Calculated properties

When the (10-10) surface of BaSr [P-3m1] (14.7 Å film) is calculated with HSE06, the work function Φ is 2.4 eV.
When Ba2La4As3N2(101) surface [I4/mmm] (9.5 Å film) is calculated with PBEsol, the work function Φ is 1.7 eV.
We ran HSE06 on the (100) surface of Pd2PtSn2 [Cmc21] (8.6 Å film) and found that its work function Φ is 4.6 eV.
We ran LDA on NbWGe4(110) surface [C2/m] (6.2 Å film) and found that its work function Φ is 4.8 eV.
We ran PBEsol on ZrGe3(001) surface [Cmcm] (9.6 Å film) and found that its work function Φ is 4.3 eV.
When PuOsB4(010) surface [Cmmm] (14.1 Å film) is calculated with PBEsol (remark: not the ground state), the work function Φ is 3.2 eV.
We ran PBEsol on the (001) surface of NiAu2Zn2 [C2/m] (5.3 Å film) and found that its work function Φ is 4.4 eV.
When Hf3RhPd2Al3(10-10) surface [P-62m] (12.4 Å film) is calculated with HSE06, the work function Φ is 3.9 eV.
We ran r²SCAN+SOC on Y2HfP3(001) surface [I4/mmm] (16.3 Å film) and found that its work function Φ is 3.0 eV.
When the (0001) surface of Fe2Al [P-3m1] (7.6 Å film) is calculated with LDA, the work function Φ is 4.3 eV.
When Sc5Co2In4(100) surface [Pbam] (3.7 Å film) is calculated with r²SCAN+rVV10, the work function Φ is 3.3 eV.
We ran r2SCAN on Ta4IrCo(101) surface [P4/mcc] (7.8 Å film) and found that its work function Φ is 4.4 eV.